Simulation summary

According to ωB97X-D3(BJ), gaseous GeMe(OMe)3⁺ (doublet, cation of: trimethoxy(methyl)germane) has a largest O–Ge–O bond angle of 110 degrees.